{"formula": "H at the Σ5 (310)[001] symmetric tilt grain boundary in bcc W", "case": "interstitial, 1.26 solute atoms/nm²", "xc": "r²SCAN", "shortest H-W distance [Å]": 1.95, "Bader charge of the H solute [e]": -0.46, "expansion normal to the boundary, relative to the clean one [Å]": 0.01}